[SevenNet-l3i5 (machine-learned potential)] Zr3TiC (space group Pm-3m): longitudinal speed of sound in a polycrystal = 5.851 km/s, transverse speed of sound in a polycrystal = 2.764 km/s, elastic Debye temperature = 345.1 K
[DFT (PBEsol)] Al4Se3S3 (space group #1): longitudinal speed of sound in a polycrystal = 4.315 km/s, transverse speed of sound in a polycrystal = 2.562 km/s, elastic Debye temperature = 297.1 K
[DFT (PBEsol)] CoScC2 (space group #38): longitudinal speed of sound in a polycrystal = 8.055 km/s, transverse speed of sound in a polycrystal = 4.510 km/s, elastic Debye temperature = 689.2 K
[rigid-ion Morse (force field)] Zn6SnO8 (space group Fm-3m): longitudinal speed of sound in a polycrystal = 6.022 km/s, transverse speed of sound in a polycrystal = 3.420 km/s, elastic Debye temperature = 522.4 K
[SevenNet-0+D3(BJ) (machine-learned potential)] NbAlO4 (space group #216): longitudinal speed of sound in a polycrystal = 7.309 km/s, transverse speed of sound in a polycrystal = 2.851 km/s, elastic Debye temperature = 332.3 K
[DFT (PBEsol)] VCu4 (space group C2/m) (remark: not the ground state): longitudinal speed of sound in a polycrystal = 5.350 km/s, transverse speed of sound in a polycrystal = 2.651 km/s, elastic Debye temperature = 389.3 K
[DFT (PBEsol)] Hf2Ti2CN (space group Pm): longitudinal speed of sound in a polycrystal = 6.080 km/s, transverse speed of sound in a polycrystal = 3.475 km/s, elastic Debye temperature = 477.0 K
[DFT (PBEsol)] CdZnCuMgSe4 (space group #82): longitudinal speed of sound in a polycrystal = 3.874 km/s, transverse speed of sound in a polycrystal = 1.603 km/s, elastic Debye temperature = 187.4 K
[DFT (PBEsol)] SnSi3CGe3 (space group #6): longitudinal speed of sound in a polycrystal = 5.585 km/s, transverse speed of sound in a polycrystal = 3.151 km/s, elastic Debye temperature = 384.7 K
[DFT (PBEsol)] BiRb2IO6 (space group #225): longitudinal speed of sound in a polycrystal = 5.418 km/s, transverse speed of sound in a polycrystal = 3.070 km/s, elastic Debye temperature = 411.2 K
[PET-OMat-S (machine-learned potential)] Ni7Rh (space group #225): longitudinal speed of sound in a polycrystal = 5.885 km/s, transverse speed of sound in a polycrystal = 3.173 km/s, elastic Debye temperature = 470.2 K
[MACE-MPA-0 (machine-learned potential)] Pd7Mn (space group #225) (remark: not the ground state): longitudinal speed of sound in a polycrystal = 4.455 km/s, transverse speed of sound in a polycrystal = 2.209 km/s, elastic Debye temperature = 296.3 K
[PET-OMat-S (machine-learned potential)] MgZrAuPd (space group F-43m): longitudinal speed of sound in a polycrystal = 3.974 km/s, transverse speed of sound in a polycrystal = 1.633 km/s, elastic Debye temperature = 208.5 K
[SevenNet-0 (machine-learned potential)] AuBa2 (space group #225): longitudinal speed of sound in a polycrystal = 1.903 km/s, transverse speed of sound in a polycrystal = 0.878 km/s, elastic Debye temperature = 83.20 K
[r2SCAN meta-GGA] galena (PbS): longitudinal speed of sound in a polycrystal = 3.685 km/s, transverse speed of sound in a polycrystal = 2.082 km/s, elastic Debye temperature = 230.8 K [experimental value: longitudinal speed of sound 3460 m/s (NaCl type), transverse speed of sound 1910 m/s, or 1.91 km/s (NaCl type), Debye temperature 220 K (calorimetric, average over 20-260 K)]
[PET-MAD-S 1.6 (machine-learned potential)] ZnPdYLa (space group #216): longitudinal speed of sound in a polycrystal = 3.453 km/s, transverse speed of sound in a polycrystal = 1.506 km/s, elastic Debye temperature = 176.7 K